formula, symmetry, functional, bulk modulus by AFQMC [GPa], volume by AFQMC [Å³ per atom], correction by AFQMC to the volume [%]
NbCsN2, Fd-3m, AFQMC on the volume (with the RPA's size correction), 107, 21.84, -0.6